compound; symmetry; case; functional; result
InIr2La2; P4/mbm; (001) face; RPBE; adsorption energy of atomic nitrogen at the GGA-RPBE level -0.06 eV
TiPdBa2O6; Fm-3m; -; r2SCAN+rVV10; theoretical smallest direct gap 0.91 eV